Simulation summary

Task: estimate the r²SCAN+rVV10 with HSE06 band edges result for C_{i} in stibnite antimony sulfide [Pnma] (remark: a lower state may be missing; a further charge may be stable).
Answer: highest thermodynamically stable charge state 4 e and minimum stable charge q_min -2 e

Q: What does HSE give for interstitial Fe in trigonal Te [P3121] (remark: a lower state may be missing; a charge may not be stable; a further charge may be stable; this method missed its lab check)?
A: The highest thermodynamically stable charge state is 2 e.